Calculations on YNiZnSi2 in I-4m2, tetragonal with MACE-MPA-0 (machine-learned potential) yield a bulk modulus of 116 GPa.